Calculated properties

Calculations on a Ga atom (bonded to 4 O; 2.93 Å from the defect) at interstitial H (charge -1; as a hydroxyl; nearest metals Zn at 2.4 Å, Ga at 2.4 Å, In at 2.7 Å, Zn at 2.8 Å and Zn at 2.8 Å) in amorphous oxide with a metal composition of In:Ga:Zn = 1:3:2 with r²SCAN (remark: not checked against measurements; a learned potential made the glass; metals trap two of the electrons, and in HSE06 such forms are almost never as stable as charge +1; without the cell's charged background, about 0.2 eV higher per unit of positive charge; with the core hole its sign may differ) yield an initial-state contribution to the Ga 1s binding energy shift from the average over Ga atoms in the defect-free film of 0.09 eV and a change in the atom's initial-state Ga 1s binding energy on introducing the defect of -0.14 eV.